compound & space group & system & theory & remark & energy above the most favorable binding site at the terrace center [eV] \\
\hline
cubic Al & Fm$\bar{3}$m, #225 & atomic carbon adsorbed on the (111) surface, C adsorbed mid-terrace on unreconstructed vicinal (332), coordinated to 4 terrace Al, close-packed B-type steps (triangular microfacet), terrace width 13.1 Å, one C per 8.5 Å of step & DFT (PBEsol) & not checked against measurements; on a coarse k-mesh; may be a saddle & 0.56 \\